With PBE, we obtain for PbSnSTe (Pmmn, #59) a formation energy per atom of -0.38 eV per atom.
Calculations on NaMn2InSe4 (I-42m) with SevenNet-l3i5 (machine-learned potential) yield a formation energy per atom of -0.61 eV per atom.
With r2SCAN, we obtain for KRbSn2I6 (P4/mmm, #123) (remark: doubtful: it includes the strain energy of another functional's geometry) a formation energy per atom of -1.08 eV per atom.
With RPBE, we obtain for anti-Ruddlesden-Popper Sr4Sb2O (I4/mmm, #139) a formation energy per atom of -1.68 eV per atom.
Calculations on CoNiCu (P3m1, #156) with LDA (remark: doubtful: it includes the strain energy of another functional's geometry) yield a formation energy per atom of 0.11 eV per atom.
With PBE, we obtain for GeSi2C2Sn (Imm2, #44) a formation energy per atom of 0.35 eV per atom.
Calculations on Pt4NiGe5 (P3m1, #156) with SevenNet-l3i5 (machine-learned potential) yield a formation energy per atom of -0.35 eV per atom.
Calculations on NbPtSe2Te2 (P3m1, #156) with PBE (remark: doubtful: it includes the strain energy of another functional's geometry) yield a formation energy per atom of -0.48 eV per atom.
With PW91, we obtain for ordered Mg0.5Zn0.5O (C2/m, #12) (remark: doubtful: it includes the strain energy of another functional's geometry) a formation energy per atom of -2.05 eV per atom.
With LAK, we obtain for Sb3Ga2P4As (R3m, #160) (remark: doubtful: it includes the strain energy of another functional's geometry) a formation energy per atom of 0.02 eV per atom.
Calculations on 4H-carborundum (P6_3mc, #186) (started as P63mc) with PBE+D3 yield a formation energy per atom of -0.29 eV per atom. Experiment gives it a formation enthalpy of -0.345 eV/atom (4H).
With revPBE, we obtain for TaV3C4 (P-6m2, #187) (remark: doubtful: it includes the strain energy of another functional's geometry) a formation energy per atom of -0.40 eV per atom.